Crystal	Space group	Case	Theory	Remark	Result
chlorinated monoclinic HfO2(-111) with 2.3 terminal Cl per nm² and 6.9 bridging Cl per nm²	-	one impact of a neutral 15 eV Ar atom, incident along the normal, aimed at a point 0.1 Å from the highest atom, which is Cl, on a line that passes 0.07 Å from Cl 2.1 Å above the top and 0.70 Å from Hf 0.2 Å below the top, slab at 0 K, depths below the host's highest atom, negative above it	r2SCAN molecular dynamics	the total energy wasn't well conserved; one trajectory, not a mean	gain in potential energy (at 1.3 fs) 0.00 eV; gain in potential energy (at 8.9 fs) 0.09 eV; gain in potential energy (at 16.6 fs) 1.14 eV; gain in potential energy (at 26.1 fs) 6.82 eV; gain in potential energy (at 29.8 fs) 7.93 eV; gain in potential energy (at 64.9 fs) 4.75 eV
interstitial hydrogen near the interface between Al2O3 and Ge(001)	-	0.3 Å into the Ge from interface 2, the lower (001) face of Ge against Al2O3, bonded to 1 O at charge +1, bonded to 1 O at charge -1	TASK	one site in one model; one charge is only metastable; its rebonding leaves an atom further out short of a bond; the H stays a proton, with its electrons on the stack's own atoms; its depth differs with its charge; the same calculation in HSE06 missed its lab check	transition level above valence band of Ge (0/-1) -1.63 eV
amorphous InGaZnO4 slab bearing 6.9 OH per square nanometer of surface	-	band of the antisymmetric C-H stretch of CH3 bonded to C (4 modes per cell) at the reacting site before the step O-H* + O-SiH2(NEt2)* → (O)2SiH2* + HNEt2 (earlier: SiH2(NEt2)2 binds at O-H and loses NEt2 as HNEt2), lateral cell size 1.2 nm²	r2SCAN+rVV10	such values missed their lab check in r2SCAN+rVV10; one small patch, and a learned potential made the glass	harmonic wavenumber (intensity-weighted mean) 3096 cm-1; anharmonic wavenumber (Morse estimate) 2968 cm-1; harmonic wavenumber with D in place of H 2293 cm-1
monoclinic ZrO2	P21/c	S on the O site (S_O), q = +1, S = 1/2, 3-fold coordinated O site with a mean Zr–O distance of 2.09 Å, approximate C1 symmetry	HSE06	this charge is never the stable one	net spin on all the O atoms 0.43 electrons; net spin on all the S atoms 0.55 electrons; net spin on all the Zr atoms 0.02 electrons
zincblende AlP	-	Ta on the Al site (Ta_Al), q = +2, defect density 1×10²⁰ cm⁻³, without phonon-carrier scattering	HSE06 (partly with r2SCAN force constants) + T-matrix and Boltzmann transport	the same calculation in r2SCAN missed its lab check on dopants that give free carriers; the defect's scattering is probably a little low; from a small supercell, whose images affect the defect strongly	mean phonon-defect scattering rate from the force-constant change alone (1 THz) 0.18 ns⁻¹; mean phonon-defect scattering rate from the force-constant change alone (1.5 THz) 0.97 ns⁻¹; mean phonon-defect scattering rate from the force-constant change alone (2 THz) 3.5 ns⁻¹; mean phonon-defect scattering rate from the force-constant change alone (3 THz) 25 ns⁻¹; mean phonon-defect scattering rate from the force-constant change alone (4 THz) 61 ns⁻¹; mean phonon-defect scattering rate from the force-constant change alone (6 THz) 66 ns⁻¹
Al7BN8	Cm	interstitial Pt, an ordered alloy	r2SCAN with HSE06 band edges	a lower state may be missing; such peaks were too low in GaN	emission peak if radiative (electron capture at charge +1) 2.79 eV
α-quartz SiO2(0001) with 9.7 geminal silanols per nm²	-	Cl atom (bonded to Ga; one of 3 alike) of intact adsorbed GaCl3, coverage 0.70 per nm²	r2SCAN ΔSCF on r2SCAN+rVV10 geometries	its lab check passed, but had no case like this	core-level Cl 2p3/2 binding energy (from the vacuum level of the adsorbate-free surface, calibrated to one measured line) 204.73 eV
tetragonal Ti2N	P42/mnm	Nb on the Ti site (Nb_Ti), chemical-potential range limited by precipitation of the pure elements or by vacancies forming spontaneously, without other compounds as competing phases	PBEsol on r2SCAN geometries	not checked against measurements	solution energy (Ti-rich, Nb from bulk Nb) 0.68 eV; solution energy (N-rich, Nb from bulk Nb) -1.53 eV